Calculated properties

crystal & symmetry & system & functional & remark & result \\
\hline
Ca2Ag3Ga3 & Pm & +3% biaxial strain in the (010) plane & DFT (PBE) & - & maximum first-shell Ca–neighbour separation r_max 3.983 angstrom; out-of-plane strain normal to (010) -2.240 % \\
Ca₃CdO₄ & Cmmm, no. 65 & - & DFT (PBEsol) & - & maximum first-shell Ca–neighbour separation r_max 2.378 angstrom \\
CaZn₄Cu & Cmmm, no. 65 & - & DFT (PBEsol) & - & maximum first-shell Ca–neighbour separation r_max 3.349 angstrom \\
anhydrite (CaSO₄) & Cmcm, no. 63 & +1% isotropic strain within the (100) plane & DFT (PBEsol) & - & maximum first-shell Ca–neighbour separation r_max 2.565 angstrom; out-of-plane strain normal to (100) -0.350 % \\
CaCdBr₄ & P2/m, no. 10 & uniaxial [001] strain of -1.5% & PBE+D3(BJ) & - & maximum first-shell Ca–neighbour separation r_max 2.878 angstrom; average transverse strain 0.455 % \\
CaIrO₃ & Cmcm, no. 63 & - & DFT (PBE) & - & maximum first-shell Ca–neighbour separation r_max 2.535 angstrom \\
CaZn₂Cu₃ & Cmmm, no. 65 & uniaxial [100] strain of -1.5% & r2SCAN meta-GGA & - & maximum first-shell Ca–neighbour separation r_max 3.290 angstrom; average transverse strain 0.420 % \\
Ca3CdF8 & Cmmm & -2% uniaxial strain along [001] & DFT (PBE) & - & maximum first-shell Ca–neighbour separation r_max 2.402 angstrom; average transverse strain 0.697 % \\
CaS₃ & Pmm2, no. 25 & external pressure of 0.5 GPa & DFT (PBEsol) & doubtful: the k-mesh, or the interpolation on it, may be too coarse & maximum first-shell Ca–neighbour separation r_max 2.872 angstrom \\
CaPbNb₂O₆ & Amm2, no. 38 & uniaxial [100] strain of -4.5% & DFT (PBEsol) & doubtful & maximum first-shell Ca–neighbour separation r_max 3.080 angstrom \\
CaCl2-type CaBr₂ & Pnnm, no. 58 & uniaxial [010] strain of -0.5% & DFT (PBEsol) & - & maximum first-shell Ca–neighbour separation r_max 2.888 angstrom; average transverse strain 0.211 % \\
BaCaAu₂Si₂ & Pmm2, no. 25 & uniaxial [001] strain of -3% & DFT (PBEsol) & - & maximum first-shell Ca–neighbour separation r_max 3.398 angstrom; average transverse strain 1.217 % \\